Simulation summary

r²SCAN + T-matrix and Boltzmann transport gives a Ti atom occupying a C lattice site in 4H-SiC (space group P63mc) (4H polytype, hexagonal (h) C site, charge +1, 1 unpaired electron, Ti relaxed off the site, like an interstitial beside a vacancy, no free-carrier scattering, 1e20 defects/cm³, averaged over directions) (remark: this method missed its lab check on dopants that give free carriers; leaves out scattering by the defect's spin or reorientation) a lattice thermal conductivity at 300 K (with only the defect's mass change) of 265 W/(m K).
r²SCAN + T-matrix and Boltzmann transport gives a Si atom occupying an O lattice site in GaInZnO4 (space group R3m) (ordered model, (1 Zn + 3 In)-coordinated O site, charge +4, Si relaxed off the site, like an interstitial beside a vacancy, no free-carrier scattering, 1e20 defects/cm³) (remark: this method missed its lab check on dopants that give free carriers; the defect's scattering is probably a little low; the real, disordered material conducts heat much less well; rough, as an atom is too loosely held to be harmonic) a lattice thermal conductivity at 300 K (perpendicular to c) of 12.4 W/(m K) and a lattice thermal conductivity at 300 K (along c) of 9.22 W/(m K).